DFT results

With rev-vdW-DF2//r2SCAN+rVV10, we obtain for the reaction Ru(tmm)(CO)3 → C7H5O3Ru* + H* (by C-H scission; Ru(tmm)(CO)3 = tricarbonyl(trimethylenemethane)ruthenium) at a full inhibitor layer of pinacolborane (bound by HBpin → BC6H12O2* + ½ H2; 2.5 per nm²) on clean (0001) surface of ruthenium (surface cell area 1.57 nm²) (remark: not checked against measurements; the inhibitors move aside, over an unknown barrier) a reaction energy to the adsorbed products, relative to the separated reactants of 0.64 eV.